When Al on Ga's site next to interstitial H in wurtzite GaN (space group P63mc) (charge +1, Cs symmetry) is calculated with HSE06 at r²SCAN's lattice, the bond length H-N (at the defect) is 1.007 Å and the mean distance from Al to 4 N neighbours (for the defect's Al) is 1.888 Å. When a vacancy of Al next to interstitial H in wurtzite AlN (space group P63mc) (charge -2, Cs symmetry) is calculated with RPBE at r²SCAN's lattice, the bond length H-N (at the defect) is 1.040 Å and the distance H···N (to the nearest acceptor that the defect's H faces) is 2.475 Å.